| Crystal | Case | Method | Remark | Isotropic hyperfine constant a(²⁹Si) [MHz] | Axial component b of the ²⁹Si hyperfine tensor (A∥ = a + 2b) [MHz] |
|---|---|---|---|---|---|
| Si-I | C–vacancy pair, charge +1, spin 1/2, about C3v symmetry, nucleus: Si with 4 Si at 2.35 to 2.36 Å, 6.16 Å from the atom with the most spin, mean of 3 alike | HSE06 | sensitive to the k-mesh; the isotropic part lacks core polarization | -2.65 | -1.10 |